OFR2 predicts that cadmium incorporated on the indium sublattice (Cd_In) (site 2 of 5) in AlIn₅PSb₅ [P1, no. 1] (1-in-20 replacement) (remark: doubtful: it includes the strain energy of another functional's geometry) has a substitutional energy of 0.4 eV.
r²SCAN+rVV10 predicts that manganese incorporated on the germanium sublattice (Mn_Ge) in β-Ge₃N₄ [P6₃/m, no. 176] (1-in-18 replacement) has a substitutional energy of 1.0 eV.
r2SCAN meta-GGA predicts that nickel incorporated on the cobalt sublattice (Ni_Co) in Ga₆CoBa [P4/mmm, no. 123] (1-in-4 replacement) has a substitutional energy of -0.9 eV.
PET-MAD-S 1.6 (machine-learned potential) predicts that selenium incorporated on the antimony sublattice (Se_Sb) (site 2 of 3) in In₅As₂Sb₃ [Cm, no. 8] (1-in-9 replacement) has a substitutional energy of -0.7 eV.
PET-OMat-S (machine-learned potential) predicts that germanium incorporated on the tin sublattice (Ge_Sn) (site 2 of 2) in Sn₃Sr₉O₂ [P-3m1, no. 164] (1-in-6 replacement) has a substitutional energy of 0.7 eV.
SevenNet-0 (machine-learned potential) gives iron incorporated on the aluminum sublattice (Fe_Al) (next to 6 Al, 1 Co, 1 Cu and 3 Rh) in Al₆Cu₂CoRh [P3m1, no. 156] (1-in-18 replacement) a substitutional energy of 1.3 eV.
HSE06 hybrid DFT gives cadmium incorporated on the copper sublattice (Cd_Cu) in Cu3Au-type Cu₃Pt (1-in-24 replacement) a substitutional energy of -0.2 eV.
DFT (PBEsol) gives arsenic incorporated on the nitrogen sublattice (As_N) in Ba₄N₂F [R-3m, no. 166] (1-in-8 replacement) a substitutional energy of 0.1 eV.
OFR2 predicts that lutetium incorporated on the palladium sublattice (Lu_Pd) in B2 CuPd (1-in-16 replacement) has a substitutional energy of -1.9 eV.
r2SCAN meta-GGA predicts that cadmium incorporated on the tin sublattice (Cd_Sn) (site 1 of 2) in Sn₃AgPd₁₂ [P4/mmm, no. 123] (1-in-6 replacement) has a substitutional energy of 0.8 eV.
r²SCAN+rVV10 predicts that copper incorporated on the cadmium sublattice (Cu_Cd) in InCdAsS [R3m, no. 160] (1-in-7 replacement) has a substitutional energy of 1.5 eV.
r2SCAN meta-GGA predicts that copper incorporated on the zinc sublattice (Cu_Zn) in ZnNaRbS₂ [C2/c, no. 15] (1-in-6 replacement) has a substitutional energy of 1.9 eV.
DFT (PBEsol) gives nickel incorporated on the silver sublattice (Ni_Ag) in AgPdSrBa [F-43m, no. 216] (1-in-8 replacement) a substitutional energy of 0.9 eV.
WC gives mercury incorporated on the zinc sublattice (Hg_Zn) (site 2 of 2) in Zn₂Cd₂MgO₅ [Cm, no. 8] (1-in-6 replacement) (remark: doubtful: it includes the strain energy of another functional's geometry) a substitutional energy of 2.3 eV.
SCAN+rVV10 gives Zr substituting for Sc (next to 5 As and 1 Te) in Sc4As3Te [Cmmm] (1 in 16) (remark: doubtful: it includes the strain energy of another functional's geometry) a substitutional energy of 0.8 eV.
r2SCAN meta-GGA gives selenium incorporated on the sulfur sublattice (Se_S) (next to 3 Cd) in Cd₃PbS₄ [Cm, no. 8] (1-in-16 replacement) a substitutional energy of 0.2 eV.